Calculated properties

We ran PBEsol on ScMn₂Al₅ (space group #139) and found that its spin-resolved plasma frequency ω_p (each spin) is 2.1 eV, its density of states at the Fermi level per spin is 0.16 per eV per atom, its λ_ep in each spin channel is 0.17 and its transport EPC parameter in each spin channel is 0.18. When BaCu₂Ga (space group #166) is calculated with r2SCAN, the plasma frequency along the a axis is 6.2 eV and the ħω_p,c is 2.2 eV. When B19 MoPt is calculated with PBEsol with spin–orbit coupling, the plasma frequency along the a axis is 5.1 eV, the b-axis plasma energy is 5.8 eV and the ħω_p,c is 3.4 eV. We ran r2SCAN on CoNi₃Si₈ (space group #221) and found that its ħω_p is 4.8 eV, its rms Fermi velocity is 0.91 ×10⁶ m/s, its DOS at E_F summed over both spin channels is 0.13 per eV per atom, its electron–phonon coupling constant λ is 0.16, its transport e-ph coupling strength (λ_tr) is 0.17 and its phonon energy at which the cumulative transport electron-phonon coupling reaches half its total is 31 meV. When Sc₅SiSe₄ (space group #87) is calculated with r2SCAN, the plasma frequency along the a axis is 3.7 eV and the ħω_p,c is 4.8 eV. We ran r2SCAN on ScTi₂N₃ (space group #71) and found that its plasma frequency along the a axis is 6.3 eV, its b-axis plasma energy is 6.6 eV and its ħω_p,c is 5.3 eV. When Cu3Au-type TiIr₃ is calculated with r2SCAN, the ħω_p is 6.0 eV, the rms Fermi velocity is 0.52 ×10⁶ m/s, the DOS at E_F summed over both spin channels is 0.74 per eV per atom, the electron–phonon coupling constant λ is 0.43, the transport e-ph coupling strength (λ_tr) is 0.47 and the phonon energy at which the cumulative transport electron-phonon coupling reaches half its total is 18 meV. When PtAuAl₄ (space group #123) is calculated with r2SCAN, the plasma frequency along the a axis is 7.8 eV and the ħω_p,c is 7.6 eV. When HfZr2B6 (space group P6/mmm) is calculated with PBEsol with spin–orbit coupling, the ħω_p is 4.4 eV, the rms Fermi velocity is 0.91 ×10⁶ m/s, the DOS at E_F summed over both spin channels is 0.09 per eV per atom, the electron–phonon coupling constant λ is 0.12, the transport e-ph coupling strength (λ_tr) is 0.12 and the phonon energy at which the cumulative transport electron-phonon coupling reaches half its total is 34 meV. When CaAu₂Si₂ (space group #139) is calculated with r2SCAN, the plasma frequency along the a axis is 5.5 eV and the ħω_p,c is 6.1 eV. We ran r2SCAN on Ta₂Te (space group #129) and found that its ħω_p is 2.2 eV, its rms Fermi velocity is 0.21 ×10⁶ m/s, its logarithmic average phonon frequency ω_log is 11 meV, its Allen–Dynes root-mean-square phonon frequency ω_2 is 13 meV, its λ⟨(ħω)²⟩ is 210 meV² and its phonon energy ħω where cumulative λ(ω) reaches λ/2 is 10 meV. When Mo₂Ga₂C (space group #194) is calculated with r2SCAN, the plasma frequency along the a axis is 4.2 eV and the ħω_p,c is 1.4 eV. When Ir2NbAl (space group P4/mmm) is calculated with r2SCAN, the ħω_p is 6.8 eV, the rms Fermi velocity is 0.79 ×10⁶ m/s, the DOS at E_F summed over both spin channels is 0.42 per eV per atom, the electron–phonon coupling constant λ is 0.55, the transport e-ph coupling strength (λ_tr) is 0.49 and the phonon energy at which the cumulative transport electron-phonon coupling reaches half its total is 14 meV. When Y₈C₃O (space group #166) is calculated with r2SCAN, the plasma frequency along the a axis is 3.1 eV and the ħω_p,c is 1.6 eV. When BaMgAgGe₂ (space group #119) is calculated with r2SCAN, the plasma frequency along the a axis is 4.2 eV and the ħω_p,c is 3.7 eV. We ran r2SCAN on ScPdSi (space group #62) and found that its ħω_p is 3.2 eV, its rms Fermi velocity is 0.36 ×10⁶ m/s, its DOS at E_F summed over both spin channels is 0.49 per eV per atom, its electron–phonon coupling constant λ is 0.62, its transport e-ph coupling strength (λ_tr) is 0.65 and its phonon energy at which the cumulative transport electron-phonon coupling reaches half its total is 14 meV.